Calculations on the cleavage of the Ga–O bond of [Ga(OH)$_{3}$-OSi(OH)$_{3}$]⁻ (a cluster model for gallium silicate) by OH⁻ in water (3 further explicit waters, etchant at 1 mol/L, hydrolysis) with LC-ωPBE-D3(BJ)/SMD//B3LYP-D4 (remark: this method missed its lab check; continuum solvation is poor at so high a charge; includes the metal's uptake of water; the metal may hold too few waters; forms with a further bridge, which can be much lower, were left out) yield a Gibbs energy of the transition state relative to the separated reactants (Ga-O breaks, 25 °C) of 33.4 kJ/mol.
Calculations on oxidation of the Ge-Ge bond of cluster-model germanium, Ge(GeH$_{3}$)$_{3}$-GeH$_{3}$, by H$_{2}$O$_{2}$ with added HCl in water (3 further explicit waters, etchant at 1 mol/L, its parts already together, one-step oxidation) with ωB97M-V/C-PCM//B3LYP-D4 (remark: this method missed its lab check; probably too high, as this functional overestimates saddles with a long O-O bond) yield a Gibbs energy of the transition state relative to the separated reactants (2 Ge-O bonds form, Ge-Ge breaks and O-O breaks, 25 °C) of 153.5 kJ/mol.
Calculations on the aqueous cleavage of the Zn-O bond of Zn(OH)(H2O)2-OZn(OH)(H2O)2 (a cluster model of an oxide of In, Ga, Zn or Sn, such as IGZO or ITO) by water (helped by NH3) (3 further explicit waters, etchant at 1 mol/L, hydrolysis) with ωB97M-V/SMD//B3LYP-D4 (remark: this method missed its lab check; includes the metal's uptake of water; the metal may hold too few waters; forms with a further bridge, which can be much lower, were left out) yield a Gibbs energy of the transition state relative to the separated reactants (Zn-O breaks, 25 °C) of 19.2 kJ/mol.
Calculations on the aqueous cleavage of the Y-O bond of Y(OH)2(H2O)-OSi(OH)3 (a cluster model of a silicate of Y) by water (3 further explicit waters, in pure water, hydrolysis) with ωB97M-V/C-PCM//B3LYP-D4 (remark: this method missed its lab check; includes the metal's uptake of water; the metal may hold too few waters; forms with a further bridge, which can be much lower, were left out) yield a Gibbs energy of the transition state relative to the separated reactants (Y-O breaks, 25 °C) of -47.2 kJ/mol.